First-principles data

Crystal & Space group & System & Functional & Remark & Result \\
\hline
Ca4RuIrRh2N4 & Fmmm & - & HSE & - & formation enthalpy -0.56 eV per atom \\
In$_{2}$B$_{2}$N$_{3}$As & Pmm2 & - & BEEF-vdW & - & V/N 13.9 A^3/atom \\
Fr$_{4}$CuBr$_{3}$ & Cmmm & - & GGA-PBEsol & - & transverse acoustic velocity v$_{T}$ in polycrystalline form 0.981 km s⁻¹; θ$_{D}$^el 89.20 K \\
NbTa2Mo3 & Amm2 & on the lattice of NbW2Mo3 & GGA-PBEsol & - & electrical resistivity at 300 K 5.1 μΩ-cm \\
PbCd$_{3}$Se$_{2}$Te$_{2}$ & Amm2 & - & r²SCAN & without LO-TO splitting & maximum zone-center phonon frequency (no LO-TO splitting) 188 cm^-1 \\
Ti$_{2}$SnO$_{6}$ & P$\bar{3}$1m & - & MS1 & - & formation enthalpy -2.70 eV per atom \\
TiZrC & P3m1 & - & PET-OMAD-S (machine-learned potential) & - & minimum optical phonon frequency ω$_{min}$ at the Γ point (imaginary modes negative) 219.2 cm^-1 \\
Pb$_{5}$SSe$_{4}$ & C2/m & - & GGA-PBEsol & - & B$_{0}$ 55 GPa \\